[rev-vdW-DF2] HI adsorbed on Si-terminated NbSi2(10-12) precovered with 9.8 Si per nm², 1.53 nm² cell (remark: this method missed its lab check on clean surfaces; an adsorbed state may be short-lived; it binds differently on the clean surface): ΔE_ads relative to the clean surface (positive = weaker adsorption) = 0.04 eV
[RPBE//rev-vdW-DF2] Al(CH3)2 adsorbed on Al-terminated θ-CuAl2(001) precovered with 2.2 Me-amd per nm², 1.83 nm² cell, Me-amd: N,N'-dimethylacetamidinate (remark: the same calculation in rev-vdW-DF2 missed its lab check on clean surfaces; the layer has a lower arrangement that the search missed; the clean surface's cell may differ in width): ΔE_ads relative to the clean surface (positive = weaker adsorption) = 0.25 eV
[r2SCAN+rVV10//rev-vdW-DF2] CH3 on CoSi2(111), Si-terminated, precovered with iPr-amd (1.3 nm⁻²), 1.49 nm² cell, iPr-amd: N,N'-diisopropylacetamidinate (remark: the same calculation in rev-vdW-DF2 missed its lab check on clean surfaces; the clean surface's cell may differ in width): ΔE_ads relative to the clean surface (positive = weaker adsorption) = 0.14 eV
[RPBE//rev-vdW-DF2] N2O coadsorbed with EtCp on Rh(111) (EtCp preadsorbed at 1.9 nm⁻²), 1.57 nm² cell (remark: the same calculation in rev-vdW-DF2 missed its lab check on clean surfaces; the clean surface's cell may differ in width): ΔE_ads relative to the clean surface (positive = weaker adsorption) = 0.04 eV
[RPBE//rev-vdW-DF2] adsorbed AlH(CH3) on a NiAl(110) surface terminated by aluminum and nickel and already carrying 2.4 acetylacetonate ligands per square nanometer, 1.64 nm² cell, acac: acetylacetonate (remark: the same calculation in rev-vdW-DF2 missed its lab check on clean surfaces; the clean surface's cell may differ in width): ΔE_ads relative to the clean surface (positive = weaker adsorption) = 0.04 eV
[optB88-vdW//rev-vdW-DF2] N2H4 adsorbed on the MeCp-precovered Ru(0001) surface (1.9 MeCp/nm²), 1.59 nm² cell (remark: the same calculation in rev-vdW-DF2 missed its lab check on clean surfaces; the clean surface's cell may differ in width): ΔE_ads relative to the clean surface (positive = weaker adsorption) = 0.53 eV
[r2SCAN+rVV10//rev-vdW-DF2] H2O adsorbed on the Ir(111) surface precovered with 7.8 × 10^14 CO/cm², 1.03 nm² cell (remark: the same calculation in rev-vdW-DF2 missed its lab check on clean surfaces; it binds differently on the clean surface): ΔE_ads relative to the clean surface (positive = weaker adsorption) = 0.18 eV
[optB88-vdW//rev-vdW-DF2] Ti(N(CH3)2)4 adsorbed on Si-terminated C54-TiSi2(111) precovered with 7.7 CH3 per nm², 1.82 nm² cell (remark: the same calculation in rev-vdW-DF2 missed its lab check on clean surfaces; the surface itself rearranges; the clean surface was searched harder than the layer; it binds differently on the clean surface): ΔE_ads relative to the clean surface (positive = weaker adsorption) = 1.17 eV
[r2SCAN+rVV10//rev-vdW-DF2] CH3OH adsorbed on the Mo(110) surface precovered with 4.5 × 10^14 N(CH3)2/cm², 1.12 nm² cell (remark: the same calculation in rev-vdW-DF2 missed its lab check on clean surfaces; it binds differently on the clean surface): ΔE_ads relative to the clean surface (positive = weaker adsorption) = 0.59 eV
[optB88-vdW//rev-vdW-DF2] Ni(CH2CHCH2)2 adsorbate on delta-Ni2Si(100) indexed with b < a < c, Ni termination, precovered with Si at 13.4 nm⁻², 1.05 nm² cell (remark: the same calculation in rev-vdW-DF2 missed its lab check on clean surfaces; the surface itself rearranges; the clean surface was searched harder than the layer; it binds differently on the clean surface): ΔE_ads relative to the clean surface (positive = weaker adsorption) = 0.08 eV
[rev-vdW-DF2] AlI3 adsorbed on Al/Sc-terminated Al3Sc(111) precovered with 7.7 Br per nm², 1.16 nm² cell (remark: this method missed its lab check on clean surfaces; it binds differently on the clean surface): ΔE_ads relative to the clean surface (positive = weaker adsorption) = 1.84 eV
[RPBE//rev-vdW-DF2] SiHCl2 adsorbed on Ni/Si-terminated NiSi(111) precovered with 1.9 Me-amd per nm², 1.54 nm² cell, Me-amd: N,N'-dimethylacetamidinate (remark: the same calculation in rev-vdW-DF2 missed its lab check on clean surfaces; the layer rearranges into a higher form than its reference, and a lower one may exist; the search may have missed a lower arrangement of the layer; the clean surface's cell may differ in width): ΔE_ads relative to the clean surface (positive = weaker adsorption) = -0.34 eV